monoclinic AgMg6Sc3 [P21/m, No. 11]; r²SCAN; unscreened plasma frequency: 2.78 eV; rms Fermi velocity ⟨v_F²⟩^(1/2): 3.48 ×10⁵ m/s; resistivity–mean free path product (ρλ): 24.0 ×10⁻¹⁶ Ω m²; minimum plasma frequency: 2.53 eV; maximum plasma frequency: 3.07 eV; product of bulk resistivity and mean free path (ρ_0λ) along the optimal axis: 19.9 ×10⁻¹⁶ Ω m²
tetragonal MgRh2W [P4/mmm, No. 123]; r²SCAN; unscreened plasma frequency: 6.35 eV; rms Fermi velocity ⟨v_F²⟩^(1/2): 6.45 ×10⁵ m/s; resistivity–mean free path product (ρλ): 8.15 ×10⁻¹⁶ Ω m²; minimum plasma frequency: 6.22 eV; maximum plasma frequency: 6.60 eV; product of bulk resistivity and mean free path (ρ_0λ) along the optimal axis: 7.93 ×10⁻¹⁶ Ω m²
monoclinic Au8MgMn2 [C2/m, No. 12]; r²SCAN; unscreened plasma frequency: 4.80 eV; rms Fermi velocity ⟨v_F²⟩^(1/2): 7.16 ×10⁵ m/s; resistivity–mean free path product (ρλ): 16.4 ×10⁻¹⁶ Ω m²; minimum plasma frequency: 4.13 eV; maximum plasma frequency: 5.12 eV; product of bulk resistivity and mean free path (ρ_0λ) along the optimal axis: 14.3 ×10⁻¹⁶ Ω m²
tetragonal Al2HfNi9 [P4/mmm, No. 123]; r²SCAN; unscreened plasma frequency: 2.82 eV; rms Fermi velocity ⟨v_F²⟩^(1/2): 2.37 ×10⁵ m/s; resistivity–mean free path product (ρλ): 19.0 ×10⁻¹⁶ Ω m²; minimum plasma frequency: 2.49 eV; maximum plasma frequency: 2.97 eV; product of bulk resistivity and mean free path (ρ_0λ) along the optimal axis: 16.5 ×10⁻¹⁶ Ω m²